LaPdIn [P-62m]
functional: DFT (r2SCAN)
bulk modulus: 80 GPa

BaAg2SiSe3S [P1]
functional: r2SCAN+rVV10
bulk modulus: 44 GPa

Zn(NH3)CO3 [Pna21]
functional: r2SCAN+rVV10
bulk modulus: 25 GPa

Sr3Ir4Zn2 [C2/m]
functional: DFT (r2SCAN)
bulk modulus: 90 GPa